Simulation summary

formula; case; theory; remark; binding energy offset of the nickel 2p3/2 photoemission peak from the substrate's own peak [eV]; initial-state contribution to the Ni 2p3/2 core-level shift relative to the substrate peak [eV]; relaxation contribution to the Ni 2p3/2 chemical shift with respect to the substrate peak [eV]
clean (010)-oriented NiSi surface (Pnma convention, b shorter than a and c); "surface Ni atom (bonded to 4 Si, and to Sn of the adsorbate; 0.1 Å above the adsorbate-free surface's top heavy atom) beside reacted Sn(NMe2)4 (split into C6H18N3Sn (on Ni and Si) and C2H6N (on Si)), adsorbed at a surface density of 0.44 × 10¹⁴ per cm²"; r²SCAN ΔSCF on r²SCAN+rVV10 geometries; "its lab check passed, but had no case like this; the thin slab distorts; the surface is metastable, as it has a lower form; other products may be lower"; -0.51; -0.55; 0.04